First-principles data

Task: estimate the DFT-PBEsol result for BeZnCd2SeTe3 (space group Cm, #8).
Answer: hole mass (harmonic mean over directions) 0.230 m_e, shear modulus (Hill average) 19.65 GPa, Young's modulus (Hill average) 52.01 GPa, highest zone-centre vibration of the computed cell 427.8 cm⁻¹, energy of mixing from BeZn3SeTe3 and BeCd3SeTe3 in the Cm structure 6.857 meV/atom and Poisson's ratio (Hill average) 0.323